Simulation summary

water-solvated [InF3(H2O)4] complex, pentagonal bipyramid, spin multiplicity 1 by B3LYP-D4/C-PCM with no outer waters → shortest In–F bond distance 2.045 Å, longest In–F bond length 2.112 Å, shortest In–O(water) distance 2.357 Å, maximum In–O(water) bond length 2.393 Å